Ba2SBr2 (R-3m), on the lattice of Pb2SBr2 by r2SCAN+rVV10 -> shear modulus (Hill average) 14.12 GPa, Young's modulus (Hill average) 38.95 GPa, elastic constant C11 73.75 GPa, elastic constant C12 37.21 GPa, elastic constant C13 48.17 GPa